First-principles data

With HSE06 on r²SCAN+rVV10 geometries, we obtain for an unsupported (001) nanosheet comprising 6 cationic layers of orthorhombic Pca21-Hf₀.₅Zr₀.₅O₂ (polar axis c, Hf and Zr in alternate planes, at -1.5% biaxial strain, with 1 × (OH⁻ added on the positive face and H⁺ added on the negative face) per 26 Å² cell) (remark: this method missed its lab check; sensitive to the arrangement of H; the k-mesh can miss a band edge) an ionisation energy from the bulk band edge (polarisation's positive face) of 7.53 eV and a bulk-referenced ionization potential of the negatively polarized surface of 7.93 eV.

With HISS + transition-state theory with r²SCAN prefactors, we obtain for amorphous InGaZnO₄ with an O vacancy, quenched at a rate of 270 K/ps (remark: a learned potential made the glass; not checked against measurements) a sample-to-sample spread (σ) of the diffusion activation energy E_a, q = +2, over 100–400 °C of 0.40 eV.

With r²SCAN on HSE06 geometries, we obtain for Mn on Hf's site in monoclinic HfO2 [P21/c] (charge +2, spin 5/2, about C1 symmetry, nucleus: Hf with 7 O at 2.02 to 2.29 Å, 3.89 Å from the atom with the most spin) a Voronoi atomic spin population ρ of -0.020 electrons.

With r²SCAN, we obtain for W at the Σ3 (112)[11̄0] symmetric tilt grain boundary (coherent twin) in bcc Mo (substituting for Mo, 2.74 solute atoms per nm²) (remark: the solute's site lies off the boundary plane) a d_min(W-Mo) of 2.73 angstrom, a Q_Bader of solute W of -0.17 e and a solute-induced expansion normal to the boundary (relative to the clean boundary) of 0.00 angstrom.